Simulation summary

With r2SCAN meta-GGA, we obtain for Sc6AsP2Se3 in C2/m a C<sub>44</sub> of 86.0 GPa, a C<sub>55</sub> of 56.4 GPa, a C<sub>66</sub> of 51.8 GPa, a C<sub>15</sub> of 15.2 GPa, a C<sub>25</sub> of -7.4 GPa and a C<sub>35</sub> of -5.7 GPa. Calculations on rhombohedral AgAl<sub>12</sub>Zn<sub>7</sub> in R-3, No. 148 with r2SCAN meta-GGA yield a C<sub>11</sub> of 94.4 GPa, a C<sub>12</sub> of 80.5 GPa, a C<sub>13</sub> of 63.4 GPa, a C<sub>33</sub> of 109 GPa, a C<sub>44</sub> of 3.5 GPa and a C<sub>14</sub> of -2.1 GPa. With r2SCAN+rVV10, we obtain for monoclinic InSe<sub>2</sub> in C2/m, No. 12 a C<sub>44</sub> of 10.3 GPa, a C<sub>55</sub> of 11.8 GPa, a C<sub>66</sub> of 9.2 GPa, a C<sub>15</sub> of -0.1 GPa, a C<sub>25</sub> of -0.6 GPa and a C<sub>35</sub> of 2.0 GPa. Calculations on orthorhombic CuK<sub>2</sub>Se<sub>4</sub>V in Fddd, No. 70 with r2SCAN+rVV10 yield a C<sub>44</sub> of 5.4 GPa, a C<sub>55</sub> of 7.4 GPa and a C<sub>66</sub> of 17.1 GPa. Calculations on tetragonal Cu<sub>4</sub>NiPt<sub>5</sub> in P4/mmm, No. 123 with r2SCAN meta-GGA yield a C<sub>11</sub> of 340 GPa, a C<sub>12</sub> of 149 GPa, a C<sub>13</sub> of 190 GPa, a C<sub>33</sub> of 243 GPa, a C<sub>44</sub> of 100 GPa and a C<sub>66</sub> of 60.6 GPa. Calculations on orthorhombic LaNNi<sub>2</sub>Sb in Cmcm, No. 63 with r2SCAN meta-GGA yield a C<sub>44</sub> of 68.7 GPa, a C<sub>55</sub> of 66.7 GPa and a C<sub>66</sub> of 41.5 GPa. With r2SCAN meta-GGA, we obtain for orthorhombic Cu<sub>2</sub>HfZn<sub>10</sub> in Fmmm, No. 69 a C<sub>44</sub> of 91.7 GPa, a C<sub>55</sub> of 63.1 GPa and a C<sub>66</sub> of 67.2 GPa. Calculations on orthorhombic AlCuSr<sub>2</sub> in Amm2, No. 38 with r2SCAN meta-GGA yield a C<sub>11</sub> of 54.7 GPa, a C<sub>12</sub> of 17.1 GPa, a C<sub>13</sub> of 17.6 GPa, a C<sub>22</sub> of 51.6 GPa, a C<sub>23</sub> of 25.5 GPa and a C<sub>33</sub> of 43.4 GPa. Calculations on Ti3NbSn2 in Cmmm with r2SCAN meta-GGA yield a C<sub>44</sub> of 70.9 GPa, a C<sub>55</sub> of 87.4 GPa and a C<sub>66</sub> of 54.1 GPa. With r2SCAN meta-GGA, we obtain for cubic CrFeNb<sub>2</sub> in Fm-3m, No. 225 a C<sub>11</sub> of 361 GPa, a C<sub>12</sub> of 116 GPa and a C<sub>44</sub> of 62.5 GPa. Calculations on PtRh5Se8 in F-43m with r2SCAN meta-GGA (remark: elastically unstable) yield a C<sub>11</sub> of 115 GPa, a C<sub>12</sub> of 123 GPa and a C<sub>44</sub> of 30.0 GPa. Calculations on orthorhombic Ca<sub>2</sub>RhZn<sub>2</sub> in Immm, No. 71 with r2SCAN meta-GGA yield a C<sub>11</sub> of 116 GPa, a C<sub>12</sub> of 73.8 GPa, a C<sub>13</sub> of 21.2 GPa, a C<sub>22</sub> of 72.6 GPa, a C<sub>23</sub> of 24.0 GPa and a C<sub>33</sub> of 90.6 GPa. With r2SCAN+rVV10, we obtain for hexagonal ordered InTe<sub>0.5</sub>Se<sub>0.5</sub> in P-6m2, No. 187 a C<sub>11</sub> of 62.9 GPa, a C<sub>12</sub> of 21.3 GPa, a C<sub>13</sub> of 11.8 GPa, a C<sub>33</sub> of 30.2 GPa and a C<sub>44</sub> of 9.8 GPa. With r2SCAN meta-GGA, we obtain for rhombohedral B<sub>2</sub>Co<sub>3</sub>Zr in R-3m, No. 166 a C<sub>11</sub> of 509 GPa, a C<sub>12</sub> of 146 GPa, a C<sub>13</sub> of 144 GPa, a C<sub>33</sub> of 471 GPa, a C<sub>44</sub> of 122 GPa and a C<sub>14</sub> of -10.5 GPa. With r2SCAN+rVV10, we obtain for monoclinic C<sub>10</sub>H<sub>18</sub>O<sub>6</sub> in P2<sub>1</sub>/c, No. 14 a C<sub>11</sub> of 31.0 GPa, a C<sub>12</sub> of 7.0 GPa, a C<sub>13</sub> of 7.1 GPa, a C<sub>22</sub> of 30.0 GPa, a C<sub>23</sub> of 14.1 GPa and a C<sub>33</sub> of 38.9 GPa. With r2SCAN meta-GGA, we obtain for monoclinic Ca<sub>5</sub>S<sub>6</sub>Y in C2/m, No. 12 a C<sub>46</sub> of 13.6 GPa.